## Hg4Se3Te (R-3m)
DFT (LDA) results
remark: doubtful: it includes the strain energy of another functional's geometry
ΔHf: -0.09 eV atom⁻¹

## AgZn₂InO₄ (I4̄2m)
hybrid DFT (HSE06) results
ΔHf: -1.17 eV atom⁻¹

## CaLa₂AlO (P4/mmm)
hybrid DFT (HSE06) results
ΔHf: -1.37 eV atom⁻¹

## ordered Ta₀.₂Nb₀.₈N (P6̄m2)
DFT (PBEsol) results
ΔHf: -1.33 eV atom⁻¹

## Ir₄Sn₃Pb₅ (P4̄3m)
hybrid DFT (HSE06) results
ΔHf: -0.07 eV atom⁻¹

## Pb₃Hg₂ZnS₆ (P3m1)
hybrid DFT (HSE06) results
ΔHf: -0.39 eV atom⁻¹

## YIr₂B₂C (I4/mmm)
DFT (LDA) results
remark: doubtful: it includes the strain energy of another functional's geometry
ΔHf: -0.61 eV atom⁻¹

## Mg3BN3 (P4/mmm), started as P4/mmm
rSCAN results
ΔHf: -1.05 eV atom⁻¹